First-principles data

A Ga atom (neighbours O at 1.83, 1.84, 1.85 and 1.87 Å; nearest metal Ga at 3.18 Å) in low-density a-InGaZnO4 (ρ = 4.75 g/cm³) (defect-free, melt-quenched sample 5) was studied in LAK ΔSCF on r2SCAN geometries (remark: not checked against measurements; a learned potential made the glass), where its core-level Ga 2p binding-energy shift (relative to its element's mean in the defect-free film) equals -0.04 eV.